First-principles data

r2SCAN predicts that a Zn atom (bonded to 4 O; 3.09 Å from the defect) at interstitial H (charge +1; as a hydroxyl; nearest metals Zn at 2.5 Å, Ga at 2.7 Å, In at 2.8 Å, Zn at 2.9 Å and Zn at 3.0 Å) in a-InGaZnO₄ (low density, 5.53 g/cc) (remark: such values missed their lab check; a learned potential made the glass; the sign means little, as η is near 1) has a ⁶⁷Zn quadrupole coupling C_Q (eQV_zz/h) of 18.5 MHz and an EFG asymmetry parameter η of 0.91.
PBEsol gives wurtzite GaN with Gd on 8.33% of the cation sites ((0001) film at +2% biaxial strain, one quasi-random Ga44Gd4N48 cell) (remark: not checked against measurements) a static dielectric tensor component ε11 = ε22 at constant strain (3 ∥ c) of 11.48 and a static k value along c at fixed strain of 12.86.
r2SCAN+rVV10 gives the band of the Si-C stretch of CH2 bonded to C and Si (mixed with the skeletal bend at Si bonded to C, two Cl and O; symmetric Si-O stretch of O bonded to two Si; one mode per cell) at the reacting site after the step O-H* + Si(nPr)Cl3 → O-Si(nPr)Cl2* + HCl on α-cristobalite SiO₂(101) with a single-silanol density of 4.9 nm⁻² (cell area 1.6 nm²) (remark: not checked against measurements; the product may have lower forms) an absolute IR intensity A per cell (E-field perpendicular to the surface) of 0.4 km/mol.
ωB97M-V/SMD//B3LYP-D4 gives the third intermediate in the aqueous cleavage of the Si-O bond of SiF3-OSi(OSiH3)3 (a cluster model of SiO2) by HF with H3O⁺ (3 further explicit waters, etchant at 1 mol/L, its parts already together, associative path; at this point: adduct) a WBI of the Si–O bond to the leaving group of 0.38, an IAO partial charge of the central Si of 2.01 e and an IAO-derived partial atomic charge on the O being displaced of -0.83 e.
scalar-relativistic PBE0 predicts that a two-atom system of uncharged Ne and Ir in free space (lowest electronic state found, relative to the separated-atom limit) (remark: not checked against measurements; lacks spin-orbit coupling, which matters here) has an interaction energy at a separation of 0.9 Å of 133.0 eV, an interaction energy at a separation of 1 Å of 83.62 eV, an interaction energy at a separation of 1.1 Å of 52.39 eV, an interaction energy at a separation of 1.2 Å of 32.68 eV, an interaction energy at a separation of 1.3 Å of 20.43 eV and an interaction energy at a separation of 1.4 Å of 12.94 eV.
DLPNO-CCSD(T)/CBS//B3LYP-D4 plus ωB97M-V/SMD solvation gives the aqueous reaction CH3C(O)OOH + SiF3(GeH3) → CH3COOH + SiF3(OGeH3) (undissociated molecules at 1 mol/L in pure water, no explicit solvent) (remark: checked against only a few measurements) a ΔG at 25 °C of -479.2 kJ mol⁻¹.
HSE06 gives monoclinic (P21/c) HfO2 with B on 6.25% of the cation sites and compensating vacancies on 1.56% of the O sites (stress-free, one quasi-random Hf30B2O63 cell) (remark: not checked against measurements) a calculated Eg (counting any defect levels) of 5.69 eV.
transition-state theory on rev-vdW-DF2//r2SCAN+rVV10 predicts that the reaction HfCl4 → HfCl3* + Cl* at a full inhibitor layer of pyridine (bound by pyridine → C5H4N* + ½ H2; 4.6 per nm²) on clean Mo(110) (cell footprint 1.54 nm², gas pressure set to 10 Pa) (remark: not checked against measurements; other bonds change too; with estimated vibrations) has a log10(k_−1/s⁻¹) for the reverse step at 250 °C of 0.8.
PBE0-D3(BJ)/SMD//B3LYP-D4 gives Si–Ge bond cleavage in Si(GeH₃)(OH)₂-GeH₃ (SiGe cluster model) by HO₂⁻ in aqueous solution with the anion's O–O bond left intact (microsolvated by 3 extra waters, 1 mol/L etchant, associative route) (remark: this method missed its lab check; the change with temperature is unreliable; ωB97M-V's barriers for Ge and SiGe are far above those from measured etch rates) a log10 of the per-bond transition state theory rate in s⁻¹ at 80 °C in 1 M etchant of 5.9.
RPBE//rev-vdW-DF2 predicts that the reaction Hacac* → acac* + H* on Al/Ir-terminated IrAl(110) (Hacac: acetylacetone (enol), acac: acetylacetonate) has an ETS − E(gas-phase reactant) of 0.57 eV.
r2SCAN + Boltzmann transport predicts that Au2InGa2 (P63/mmc) (remark: this method missed its lab check) has an electron mean free path λ along a at 295 K, from the ρλ product and the phonon-limited resistivity of 10.9 nm, a c-axis electron mean free path at 295 K, ρλ/ρph of 8.94 nm, a current-weighted electron MFP along a at 295 K of 11.7 nm and a current-weighted electron mean free path along the c axis at 295 K of 10.4 nm.
r2SCAN+rVV10 predicts that one Ar atom in Al₂O₃ with an amorphous structure (TS for passage through one cell's bottleneck, a ring of 6 Al and 6 O, centre 1.42 Å from the closest atom of the undisturbed matrix, closest approach of Ar to Al 2.45 Å) (remark: a learned potential made the glass; bonds of the glass change) has a net charge on the Ar atom by Bader partitioning of -0.06 e, a maximum displacement d_max of any glass atom of 1.29 Å, an E_strain (glass) of 3.13 eV and a host distortion energy retained after the gas is removed of 0.17 eV.